Simulation summary

At the r2SCAN level, Mn solute atom in the [001]-tilt Σ5 (310) symmetric grain boundary of bcc Mo (solute swapped for a Mo atom 2.1 Å from the plane of the boundary, one per 0.78 nm² of boundary area) (remark: this method missed its lab check) shows an E_seg relative to a substitutional site in bulk Mo (negative if bound) of -0.07 eV.